DFT results

[r²SCAN] monoclinic hafnia (No. 14), Ca-Zr pair (Ca_Hf–Zr_Hf), defect charge of -2 (remark: such values missed their lab check, which had only other elements): initial-state Hf 4f binding-energy shift from the perfect crystal (one atom 2.7 Å from the defect's centre) = -0.52 eV, initial-state Hf 4f binding-energy shift from the perfect crystal (one atom 3.1 Å from the defect's centre) = -0.59 eV
[harmonic transition-state theory on rev-vdW-DF2] Al(N(CH3)2)3I(a) → Al(N(CH3)2)3(a) + I(a) on Al-terminated D0_23-type ZrAl3(110) (remark: this method missed its lab check on barriers): log10 of the forward rate constant in s⁻¹ (200 °C) = 6.8, log10 of the forward rate constant in s⁻¹ (300 °C) = 7.8, log10 of the forward rate constant in s⁻¹ (400 °C) = 8.5, log10 of the backward rate constant in s⁻¹ (300 °C, per site at unit coverages) = 1.4
[r2SCAN-D4//rev-vdW-DF2] sublimation Zn(C4H7)2(s) → Zn(C4H7)2(g) (C4H7 has SMILES [CH-]=C(C)C), chain structure, space group P21, 16 formula units per primitive cell (remark: the same calculation in rev-vdW-DF2 missed its lab check on differences between like compounds): static sublimation energy (no vibrations) = 104.2 kJ/mol, sublimation enthalpy at 298 K (estimated as the static energy minus 2RT) = 99.2 kJ/mol, D4 dispersion part of the static sublimation energy = 47.2 kJ/mol
[PBEsol on r2SCAN+rVV10 geometries] wurtzite AlN(0001) film sandwiched between two Pt(111) electrodes under short-circuit boundary conditions, 8 cation planes thick, fcc Pt strained to fit the film, single domain, with 1/3 O added for each outermost cation at its top interface, polarized away from the top interface (remark: the same calculation in HSE06 missed its lab check; an electrode reconstructed; an interface reacted): electron barrier (interface that the polarization points away from) = 2.83 eV, electron barrier (interface that the polarization points toward) = 2.96 eV, hole barrier (interface that the polarization points away from) = 1.40 eV, hole barrier (interface that the polarization points toward) = 1.26 eV
[r2SCAN+rVV10] β-Si3N4(0001) functionalized with NH2 at 6.0/nm² and NH at 6.0/nm², band of the rock of NH2 bonded to Si (4 modes per cell) at the reacting site before the step Ru(chd)(CO)3 → Ru(chd)(CO)2* + CO (chd = 1,3-cyclohexadiene), slab model with a cell area of 1.5 nm² (remark: such values missed their lab check in r2SCAN+rVV10; less sure, as it couples to atoms that were held): harmonic wavenumber (intensity-weighted mean) = 882 cm-1, harmonic wavenumber with D in place of H = 704 cm-1
[rev-vdW-DF2] bare α-quartz SiO2(0001), closed by siloxane bridges, band of the antisymmetric N-C stretch of CH3 bonded to N (mixed with the rock of CH3 bonded to N; one mode per cell) at the reacting site after the step SiMe3(NMe2) → SiMe3* + NMe2*, 1.4 nm² cell (remark: such values missed their lab check in r2SCAN+rVV10; the product may have lower forms): harmonic wavenumber = 1162 cm-1
[rev-vdW-DF2] boron adatom on boron-precovered rhodium (211) (10.3 × 10¹⁴ preadsorbed atoms/cm²), periodic surface cell of 1.07 square nanometres: net Bader charge on the adsorbate = -0.01 e, work function change on adsorption = 0.02 eV, highest harmonic wavenumber of the adsorbate = 735 cm-1
[r²SCAN] an extra Ge atom in amorphous Zr2Al2O7, charge +2, mean over cells (remark: a learned potential made the glass): Bader charge of Ge (at the start of migration) = 1.33 e, net spin moment (at the start of migration) = 0.0 μB, distance from Ge to its nearest atom (at the start of migration) = 1.90 Å, strain energy of the glass (at the start of migration) = 4.15 eV
[LAK on r2SCAN geometries] amorphous Ga-Zn oxide (Ga:Zn = 1:1), Zn atom (bonded to 4 O at 1.91 to 2.11 Å) (the higher in coupling of 2 such), defect-free, quenched sample 7 (remark: such values missed their lab check; a learned potential made the glass): quadrupole coupling C_Q of ⁶⁷Zn = 38.5 MHz
[r2SCAN on r2SCAN+rVV10 geometries] clean Ti(0001), Si atom (in C4H10NSi; bonded to N and 2 C, and to 2 Ti of the surface) of reacted SiMe2(NMe2)2 (split into C4H10NSi (on Ti), 2 × H (on Ti) and C2H6N (on Ti)), 0.84 nm⁻² coverage (remark: other products may be lower): Bader charge of Si (ground state) = 1.67 e, Bader charge of Si (with the core hole, counting its charge) = 0.99 e, adsorbate's gain of Bader electrons with the core hole (which overstates the charge transfer) = 0.81
[r²SCAN] amorphous InGaZnO_x (In/Ga/Zn molar ratio 2/3/1), O atom (bonded to 2 In, 1 Ga and 1 Zn; 3.04 Å from the defect) at an O vacancy holding one H (charge -1; as H on metal; the missing O was bonded to 2 In, 1 Ga and 1 Zn; nearest metals In at 1.7 Å, Zn at 2.2 Å, Ga at 2.3 Å, In at 3.1 Å and Ga at 3.4 Å) (remark: such values missed their lab check; a learned potential made the glass; it may ionize in a larger cell; metals trap two of the electrons, and in HSE06 such forms are almost never as stable as charge +1): quadrupole coupling C_Q of ¹⁷O = -2.90 MHz, field-gradient asymmetry η = 0.50
[RPBE ΔSCF on r2SCAN+rVV10 geometries] bare Au(111), Cl atom (in Cl3Ti; bonded to Ti; one of 3 alike) of the adsorbed product of the step TiCl4 → TiCl3* + Cl*, coverage 0.86 per nm² (remark: its lab check passed, but had no case like this; the real surface's full reconstruction is left out; the product may have lower forms): core-level Cl 2p3/2 binding energy (from the Fermi level, calibrated to one measured line) = 198.24 eV
[r²SCAN] Ga-Zn-O in the amorphous phase (Ga:Zn at. ratio 5:1), Ga atom (with a share of the trapped electrons; neighbours O at 1.88, 1.94 and 2.08 Å; nearest metal Ga at 2.38 Å; 4.11 Å from the defect) at interstitial H (charge -1; as a hydroxyl; nearest metals Ga at 2.4 Å, Ga at 2.5 Å, Ga at 2.9 Å, Ga at 3.0 Å and Ga at 3.2 Å) (remark: a learned potential made the glass; metals trap two of the electrons; includes a lasting rearrangement of the glass): gain of s electrons in the atom's sphere (relative to the same atom without the defect) = 0.12
[r2SCAN+rVV10] hydroxylated bixbyite In2O3(111), with 3.4 bridging OH per nm², O atom (in C2H6InO; bonded to C and In; accepting an H bond from O) of the adsorbed product of the step O-InMe2* + H2O2 → O-InMe(OMe)* + H2O (earlier: InMe3 binds at O-H and loses Me as CH4), coverage 0.56 per nm² (remark: the product may have lower forms): bond length O-C = 1.42 Å, bond length O-In = 2.07 Å, hydrogen-bond length from H to its acceptor (accepted from O) = 1.63 Å, height above the adsorbate-free surface's top heavy atom = 1.8 Å
[PBEsol on r2SCAN geometries] NiSi2 (Fm-3m), Y migration by the vacancy mechanism, on Ni's site, paired with a vacancy of Ni, rich limits set by the pure elements or spontaneous vacancies, ignoring other compounds (remark: the same calculation in r2SCAN missed its lab check; diffusion in real samples may be far faster): activation energy of diffusion with equilibrium vacancies (Ni-rich) = 3.18 eV, activation energy of diffusion with equilibrium vacancies (Si-rich) = 1.82 eV
[r²SCAN] extra Mg atom in H-free amorphous silicon oxycarbide with 9% C, charge q = +2, EF − E_VBM = Eg/2, mean of the per-cell minimum-energy sites (remark: not checked against measurements; the glass is a bond-switching model): solution energy (against bulk Mg) = 0.00 eV, solution energy (against a free Mg atom) = -1.71 eV
[rev-vdW-DF2 with HSE06 band edges] ordered GeSe0.75S0.25 (No. 2), substitutional Bi on the Ge site, ordered alloy, 2i site coordinated by 1 S and 2 Se, average bond length 2.53 Å, elemental reservoirs (remark: not checked against measurements): formation energy with Fermi level in mid gap = 0.42 eV, most stable charge with Fermi level in mid gap = 1 e
[optB86b-vdW on r2SCAN geometries] trinickel silicide (No. 221), substitutional Sc on the Ni site, chemical-potential range limited by precipitation of the pure elements or by vacancies forming spontaneously, without other compounds as competing phases (remark: not checked against measurements): solution energy (Ni-rich, Sc from bulk Sc) = 0.24 eV, solution energy (Si-rich, Sc from bulk Sc) = -0.36 eV
[HSE06 on r2SCAN+rVV10 geometries] Pca2_1 Hf0.5Zr0.5O2 (100) slab in vacuum (6 cation layers), polar axis: c, ordering: alternate Hf and Zr planes, adsorbate loading per face: 2 NH3 per 26 Å² (remark: not checked against measurements; the lowest empty level may be a vacuum state; sensitive to the arrangement of H; the k-mesh can miss a band edge): electron affinity (polarization's negative face) = 0.90 eV, calculated band gap (counting any surface states) = 4.2 eV
[HSE06 on r2SCAN geometries] Ga-Zn-O in the amorphous phase (Ga:Zn at. ratio 1:5), Ga atom (bonded to 4 O and 1 H; to 5 O without the defect; 1.83 Å from the defect) at an O vacancy holding one H (charge -1; as H on metal; the missing O was bonded to 1 Ga and 3 Zn; nearest metals Zn at 1.6 Å, Zn at 2.2 Å, Zn at 2.2 Å, Ga at 2.3 Å and Zn at 3.3 Å) (remark: such values missed their lab check; a learned potential made the glass; it may ionize in a larger cell; metals trap two of the electrons, and in HSE06 such forms are almost never as stable as charge +1): quadrupole coupling C_Q of ⁷¹Ga = -16.6 MHz
[r²SCAN] Co_Al substitutional defect at the Σ7 (321)[-111] symmetric tilt GB in RuAl (CsCl type), most compressed Al substitutional site, solute coverage 1/1.00 nm⁻² (remark: not checked against measurements): segregation energy from a substitutional site in bulk RuAl (negative if bound) = -0.22 eV
[ωB97M-V//ωB97X-D3(BJ)] gaseous ScCl(NHtBu), name: (tert-butylamido)chloroscandium (remark: not checked against measurements): adiabatic electron affinity (the anion is rearranged) = 1.02 eV
[HSE06 ΔSCF on r2SCAN+rVV10 geometries] bare anatase TiO2(101), Cl atom (bonded to Si, and to Ti of the surface; one of 2 alike) of intact adsorbed SiH2Cl2, coverage 0.86 per nm² (remark: its lab check passed, but had no case like this; at best metastable, as a reacted form is lower): core-level Cl 2p3/2 binding energy (from the vacuum level of the adsorbate-free surface, calibrated to one measured line) = 206.05 eV
[r2SCAN + T-matrix and Boltzmann transport] indium gallium zinc oxide (No. 160), substitutional Be on the Zn site, ordered model, charge q = 0, n_def = 1×10²⁰ cm⁻³ (remark: this method missed its lab check; the real, disordered material conducts heat much less well): mean phonon-defect scattering rate from the force-constant change alone (0.5 THz) = 0.018 ns⁻¹, mean phonon-defect scattering rate from the force-constant change alone (1 THz) = 0.24 ns⁻¹, mean phonon-defect scattering rate from the force-constant change alone (1.5 THz) = 1.6 ns⁻¹
[optB86b-vdW on r2SCAN geometries] HfC (Fm-3m), Sb migration by the vacancy mechanism, on Hf's site, paired with a vacancy of Hf (remark: the same calculation in r2SCAN missed its lab check; a lower path may be missing): activation energy of diffusion at a fixed vacancy concentration = 3.15 eV
[ωB97X-D3(BJ)] transition state for the protolysis reaction IrCl3 + (CH3)3CNH2 → Ir((CH3)3CNH)Cl2 + HCl in the gas phase, on the triplet surface: magnitude of the imaginary frequency = 412 cm-1, total Hirshfeld charge on the first reactant's atoms = -0.13 e, net spin population on the first reactant's atoms = 1.72
[r2SCAN+rVV10] otherwise clean Si0.5Ge0.5(001)-2×1, strained to the lattice of Si (−2.0%), reaction AsH* → As* + H* (decomposition of an adsorbed fragment; the group's H moves to a surface Si atom that is two bonds from its site) bridging the two atoms of one dimer (Si and Si), 2.36 nm² cell (remark: this method missed its lab check on barriers; one random arrangement of the alloy): activation barrier = 0.58 eV, reverse barrier = 0.71 eV
[r²SCAN] Si (Fd-3m), interstitial V at the perfect screw dislocation, Burgers vector 1/2⟨110⟩, line along ⟨110⟩, core structure: glide set, reconstructed with a double period, one defect per 15.4 Å of line: distance from V to its nearest atom (in the bulk, charge +1) = 2.47 Å, Löwdin charge of V (in the bulk, charge +1) = 0.61 e, Hirshfeld moment of V (in the bulk, charge +1) = 2.41 μB
[r²SCAN] C vacancy near the Al2O3/4H-SiC(0001) interface, SiC side of interface 1 between Si-face 4H-SiC(0001) and Al2O3, depth 1.4 Å, site with bonds to 4 Si (remark: one site in one model; shallow levels aren't counted; the defect moves or rebonds away from this site): stable charge with the Fermi level at the VBM of 4H-SiC = 2 e, stable charge with the Fermi level at the CBM of 4H-SiC = -2 e
[B3LYP-D4/C-PCM] third transition state in the aqueous cleavage of the Si-O bond of SiF-O at a corner of the cube Si8O12, whose other corners bear H (a cluster model of SiO2) by HF, 3 further explicit waters, etchant at 1 mol/L, associative path; at this point: Si-O breaks: Si-O distance (bond to the leaving group) = 2.107 Å, magnitude of the imaginary frequency = 65 cm-1
[LAK on r2SCAN geometries] amorphous In-Zn oxide (In:Zn = 2:1), O atom (bonded to 1 In and 3 Zn; 3.11 Å from the defect) at an O vacancy (charge +2; the missing O was bonded to 1 In and 3 Zn; nearest metals Zn at 1.9 Å, Zn at 2.3 Å, Zn at 2.4 Å, In at 2.5 Å and In at 3.3 Å) (remark: such values missed their lab check; a learned potential made the glass): quadrupole coupling C_Q of ¹⁷O = 2.76 MHz
[r2SCAN-D4/SMD//B3LYP-D4] aqueous In-P scission with HF as the etching species (In(OH)2(H2O)-PH2 cluster for InP), 2 added explicit waters, c(etchant) = 1 mol/L, via initial addition of the new group to the metal (remark: this method missed its lab check; includes the metal's uptake of water; the metal may hold too few waters): Gibbs energy of the product complex relative to the separated reactants (25 °C) = 2.0 kJ/mol